First-principles data

## Pb2HfZrO6 [R3m], +0.5% uniaxial strain along [11-20]
GGA-PBEsol results
lattice constant a: 5.842 Å
length of lattice vector c: 14.50 Å
calculated density: 9.035 g/cm3
mean nearest-neighbour distance: 2.108 Å
min. Zr–1NN distance: 2.032 Å
longest Zr–X distance (X = first-shell neighbor): 2.171 Å